Task: estimate the DFT (PBE) result for MgBeSi2N4 (space group I-4).
Answer: density ρ 3.13 g/cm^3 and cohesive energy of the solid 5.52 eV atom⁻¹

Task: estimate the DFT (r2SCAN) result for ordered PaGe2.25Si0.75 (space group P4/mmm).
Answer: formation energy per atom -0.38 eV atom⁻¹

Task: estimate the r2SCAN+U result for FeAs2O6 (space group P-31m).
Answer: magnetization M 0.00 μB per atom

Task: estimate the DFT (r2SCAN) result for Li2CoO2 (space group P-4m2).
Answer: density ρ 3.70 g/cm^3, energy relative to competing phases 116 meV/atom and cohesive energy of the solid 4.32 eV atom⁻¹

Q: What does vdW-DF-cx give for SbTe (space group P-3m1)?
A: The density ρ is 6.56 g/cm^3, the energy relative to competing phases is 2 meV/atom and the electronic DOS g(EF) is 0.03 per eV per atom.

Q: What does hybrid DFT (HSE06) give for BiB2AsO6 (space group C2)?
A: The formation energy per atom is -1.82 eV atom⁻¹.

Q: What does DFT (r2SCAN) give for RaCuSi2O6 (space group P4/mmm)?
A: The theoretical minimum direct band gap is 1.98 eV.

Task: estimate the DFT (PBE) result for lacunar spinel GaV4Se8 (space group F-43m).
Answer: density ρ 5.61 g/cm^3, energy relative to competing phases -32 meV/atom, cohesive energy of the solid 4.21 eV atom⁻¹ and electronic DOS g(EF) 0.13 per eV per atom